DFT results

compound, space group, case, functional, remark, result
HgCdO2, R-3m, electrons, HSE06+SOC, -, highest power factor normalised by the relaxation time at 300 K 2.6 ×10¹⁰ W/(m K² s); highest power factor normalised by the relaxation time at 600 K 7.4 ×10¹⁰ W/(m K² s); highest power factor normalised by the relaxation time at 900 K 13 ×10¹⁰ W/(m K² s)
thiogallate-type Al2CdSe4, -, electrons in the conduction band, r²SCAN+SOC, -, highest power factor normalised by the relaxation time at 300 K 2.0 ×10¹⁰ W/(m K² s); highest power factor normalised by the relaxation time at 600 K 5.4 ×10¹⁰ W/(m K² s); highest power factor normalised by the relaxation time at 900 K 11 ×10¹⁰ W/(m K² s)
Zn4(P2S6)3, C2/m, holes, r²SCAN+SOC, -, highest power factor normalised by the relaxation time at 300 K 8.1 ×10¹⁰ W/(m K² s); highest power factor normalised by the relaxation time at 600 K 12 ×10¹⁰ W/(m K² s); highest power factor normalised by the relaxation time at 900 K 13 ×10¹⁰ W/(m K² s)
Hg2MgTe3, "Cc, No. 9", electrons in the conduction band, r²SCAN+SOC, "The undoped crystal's own electrons and holes change the coefficient by 10 μV/K or more up to 10¹⁸ per cm³ at 900 K, and the second set's often at heavier doping and lower temperature too. Those values hang on the gap, and on giving electrons and holes the same relaxation time. r2SCAN usually makes a gap too narrow. HSE06 gives these bands a gap of 0.77 eV", maximum PF/τ at 900 K with a Seebeck coefficient of at least 100 μV/K in magnitude 4.8 ×10¹⁰ W/(m K² s)
AgCr2O8Sc, "I-4m2, No. 119", electrons in the conduction band, HSE06+SOC, -, highest power factor normalised by the relaxation time at 300 K 4.5 ×10¹⁰ W/(m K² s); highest power factor normalised by the relaxation time at 600 K 12 ×10¹⁰ W/(m K² s); highest power factor normalised by the relaxation time at 900 K 21 ×10¹⁰ W/(m K² s)
Y4N2Se2S, C2/m, holes, r²SCAN+SOC, -, highest power factor normalised by the relaxation time at 300 K 6.9 ×10¹⁰ W/(m K² s); highest power factor normalised by the relaxation time at 600 K 18 ×10¹⁰ W/(m K² s); highest power factor normalised by the relaxation time at 900 K 33 ×10¹⁰ W/(m K² s)
NdRbSe2, "R-3m, No. 166", electrons in the conduction band, r²SCAN+SOC, -, highest power factor normalised by the relaxation time at 300 K 12 ×10¹⁰ W/(m K² s); highest power factor normalised by the relaxation time at 600 K 33 ×10¹⁰ W/(m K² s); highest power factor normalised by the relaxation time at 900 K 59 ×10¹⁰ W/(m K² s)
Li2O2, "Pnma, No. 62", positive charge carriers (holes), r²SCAN+SOC, -, highest power factor normalised by the relaxation time at 300 K 15 ×10¹⁰ W/(m K² s); highest power factor normalised by the relaxation time at 600 K 39 ×10¹⁰ W/(m K² s); highest power factor normalised by the relaxation time at 900 K 60 ×10¹⁰ W/(m K² s)
monoclinic BaMo2O9Te, -, electrons in the conduction band, HSE06+SOC, "The electrons are so heavy that they may hop rather than move in bands, which the calculation assumes", highest power factor normalised by the relaxation time at 300 K 12 ×10¹⁰ W/(m K² s); highest power factor normalised by the relaxation time at 600 K 11 ×10¹⁰ W/(m K² s); highest power factor normalised by the relaxation time at 900 K 9.4 ×10¹⁰ W/(m K² s)
PtTi3S8, R-3m, electrons, HSE06+SOC, -, highest power factor normalised by the relaxation time at 300 K 20 ×10¹⁰ W/(m K² s); highest power factor normalised by the relaxation time at 600 K 56 ×10¹⁰ W/(m K² s); highest power factor normalised by the relaxation time at 900 K 87 ×10¹⁰ W/(m K² s)
Ag2In2S6Si, "Cc, No. 9", positive charge carriers (holes), HSE06+SOC, -, highest power factor normalised by the relaxation time at 300 K 7.1 ×10¹⁰ W/(m K² s); highest power factor normalised by the relaxation time at 600 K 17 ×10¹⁰ W/(m K² s); highest power factor normalised by the relaxation time at 900 K 23 ×10¹⁰ W/(m K² s)
Ga5P3Se3, "Pmm2, No. 25", electrons in the conduction band, r²SCAN+SOC, -, highest power factor normalised by the relaxation time at 300 K 13 ×10¹⁰ W/(m K² s); highest power factor normalised by the relaxation time at 600 K 42 ×10¹⁰ W/(m K² s); highest power factor normalised by the relaxation time at 900 K 77 ×10¹⁰ W/(m K² s)